Simulation summary

ordered Ru<sub>3</sub>ZnSi<sub>1.5</sub>Ge<sub>0.5</sub> (I4mm) by PBEsol (remark: doubtful: the cell and its end members may not have kept one structure) → formation energy referenced to the P4/mmm phases of Ru<sub>3</sub>ZnSi<sub>2</sub> and Ru<sub>3</sub>ZnGe<sub>2</sub> 8.824 meV per atom